RPBE//rev-vdW-DF2 gives an adsorbed Cp layer on the Si-terminated NbSi2(10-12) surface (periodic surface cell of 1.53 square nanometres) (remark: not checked against measurements) a mean reaction energy per adsorbate for forming the adlayer from CH4(g) and H2(g), at 0.7 nm⁻² of 6.54 eV, a mean reaction energy per adsorbate for forming the adlayer from CH4(g) and H2(g), at 1.3 nm⁻² of 6.65 eV, a mean reaction energy per adsorbate for forming the adlayer from CH4(g) and H2(g), at 2.0 nm⁻² of 6.81 eV, a mean reaction energy per adsorbate for forming the adlayer from CH4(g) and H2(g), at 2.6 nm⁻² of 6.87 eV, a mean reaction energy per adsorbate for forming the adlayer from CH4(g) and H2(g), at 3.3 nm⁻² of 6.99 eV and a mean reaction energy per adsorbate for forming the adlayer from CH4(g) and H2(g), at 3.9 nm⁻² of 7.11 eV.

harmonic transition-state theory on RPBE//rev-vdW-DF2 predicts that the surface step Si3H8* + Cl* ⟶ SiH3SiH2SiH2* + HCl* on tetragonal MoSi2(112) terminated by Si has a log10 of the forward rate constant in s⁻¹ at 200 °C, per site at unit coverages of -4.6, a log10 of the forward rate constant in s⁻¹ at 300 °C, per site at unit coverages of -1.6, a log10 of the forward rate constant in s⁻¹ at 400 °C, per site at unit coverages of 0.4 and a log10 kb (s⁻¹ per site, unit coverages) at 300 °C of 3.2.

GGA-PBEsol gives the Al3Sc(111)/Ti-terminated TiN(111) coincidence interface with an interstitial N atom (area per solute 0.87 nm², supercell with 1:4 surface cells, rotation angle 0°, in-plane strains in TiN of -3.4% and -3.4%) (remark: the same calculation in r2SCAN missed its lab check; an idealized interface, with no sites tried inside the TiN; the conductor would break within itself first) a Rice-Wang embrittlement energy per solute atom, signed negative for embrittlers and positive for cohesion enhancers, solute ending up on the TiN fracture surface of -0.79 eV.

PBEsol on rescaled r²SCAN geometries gives an extra B atom in amorphous MoN (in one cell, at the highest saddle of the easiest endless path, with nearby atoms N 1.97, Mo 2.02, Mo 2.04, Mo 2.25, Mo 2.25, Mo 2.55 Å away, without zero-point energy) (remark: not checked against measurements; for H in metallic glasses such barriers are mostly above the measured ones; a learned potential made the glass) an activation energy of permeation (per atom, from α-rhombohedral B) of 2.32 eV and an activation energy of the diffusion coefficient of 3.26 eV.

harmonic transition-state theory on optB88-vdW//rev-vdW-DF2 predicts that the dissociation of adsorbed TaNCl into adsorbed TaCl and adsorbed N on the N-terminated (10-11) surface of ε-TaN (remark: the same calculation in rev-vdW-DF2 missed its lab check on barriers; the saddle has no imaginary mode on a rigid slab) has a log10 k_fwd (s⁻¹) at 200 °C of -1.0, a log10 k_fwd (s⁻¹) at 300 °C of 1.4, a log10 k_fwd (s⁻¹) at 400 °C of 3.2 and a log10 kb (s⁻¹ per site, unit coverages) at 300 °C of 8.8.

ωB97M-V//ωB97X-D3(BJ) predicts that electron-impact cracking of Fe(CO)5 gas to Fe(CO)4⁺ + CO + 2e⁻ (remark: far from the other functionals; the double hybrid and the other functionals disagree; may be wrong, to judge by measurements; a ground state's spin is unsure) has a thermochemical threshold at 0 K of 8.29 eV.

r²SCAN on r²SCAN+rVV10 geometries gives a free-standing (001) film of 2 cation layers cut from anatase (I41/amd) TiO2 (bare) (remark: not checked against measurements; these methods wrongly put other TiO2 phases below rutile) a total energy referenced to the bulk rutile structure (space group P42/mnm) of 971.1 meV per cation and a ΔE_bulk of the parent crystal vs. rutile (P42/mnm) of -42.5 meV per cation.

rev-vdW-DF2 gives the band of the symmetric C-H stretch of CH3 bonded to O (2 modes per cell) at the reacting site after the step Si-H* + Si(nPr)(OMe)3 → Si-Si(nPr)(OMe)2* + MeOH on H-terminated Si(100)-(2×1) (one H per dimer atom) (slab model with a cell area of 1.2 nm²) (remark: the product may have lower forms) a bond length averaged over the stretching bonds of 1.106 Å.

HSE06 on r²SCAN+rVV10 geometries gives polar orthorhombic (Pca21) Hf0.5Zr0.5O2 with Ti on 6.25% of the cation sites ((001) film at 0% biaxial strain, one quasi-random Hf15Zr15Ti2O64 cell, uniform polarization reversal through the tetragonal structure) (remark: not checked against measurements) an energy barrier for polarization reversal of 55.2 meV per formula unit.

ωB97M-V//ωB97X-D3(BJ) gives gaseous Ru(OAc) (name: (acetato)ruthenium) a Ru 4d AO contribution to the ionized MO (vertical ionization) of 96 % and a root-mean-square radius of the orbital emptied on vertical ionisation of 1.1 Å.

ωB97M-V//ωB97X-D3(BJ) predicts that gaseous GaMeCl (name: chloro(methyl)gallium) (remark: not checked against measurements) has a vertical IE of 8.10 eV, an adiabatic ionisation energy of 6.96 eV, a VEA of 1.38 eV, an AEA of 1.91 eV and a vertical electron detachment energy of the anion of 2.27 eV.

scalar-relativistic r²SCAN predicts that an isolated pair of neutral F and Mg atoms (lowest electronic state found) has an E(HOMO) at a distance of 1.5 Å of -4.72 eV.